DFT results

Formula	Case	Theory	Remark	ΔE_mix vs. isostructural 2D PbO and 2D PbS [meV/atom]
Pb4S3O	nanosheet	MACE-MPA-0 (machine-learned potential)	doubtful: the cell and its end members may not have kept one structure	56.18